First-principles data

Q: What does Boltzmann equation in r²SCAN+rVV10 give for Ba4 Bi2 O1 (I4mm)?
A: The relative coherence contribution to the lattice thermal conductivity at 300 K (dispersion-corrected r2SCAN) is 7.25 %, the ratio of maximum to minimum directional lattice thermal conductivity at 300 K from the Boltzmann transport equation with the r2SCAN functional is 2.04, the κ_lat along the lowest-conductivity axis (T = 300 K, BTE, r²SCAN) is 0.79 W/(m K), the mean relative phonon linewidth at 300 K (dispersion-corrected r2SCAN) is 3.4 % and the κl,avg (300 K, phonon BTE, r2SCAN) is 1.34 W/(m K).

Q: What does Boltzmann equation in r²SCAN+rVV10 give for Ba2 S4 Th1 (Pbam)?
A: The relative coherence contribution to the lattice thermal conductivity at 300 K (dispersion-corrected r2SCAN) is 2.86 %, the ratio of maximum to minimum directional lattice thermal conductivity at 300 K from the Boltzmann transport equation with the r2SCAN functional is 1.84, the κ_lat along the lowest-conductivity axis (T = 300 K, BTE, r²SCAN) is 2.72 W/(m K), the mean relative phonon linewidth at 300 K (dispersion-corrected r2SCAN) is 1.5 % and the κl,avg (300 K, phonon BTE, r2SCAN) is 3.55 W/(m K).